When Al4 Ba2 Ge3 Si1 (P-4m2) is calculated with DFT-r2SCAN, the mean Bader basin volume V_Bader of Ba is 25.9 Å^3, the mean Bader basin volume V_Bader of Al is 12.8 Å^3, the mean Bader basin volume V_Bader of Ge is 31.9 Å^3 and the mean Bader basin volume V_Bader of Si is 29.4 Å^3.
When Ba3 O9 Ti2 Y1 (P-3m1) is calculated with DFT-r2SCAN, the modulus of rigidity is 73.9 GPa, the Young modulus is 187 GPa, the transverse contraction ratio is 0.27, the ρ is 5.79 g/cm³, the B is 135 GPa and the universal elastic anisotropy (AU) is 0.02.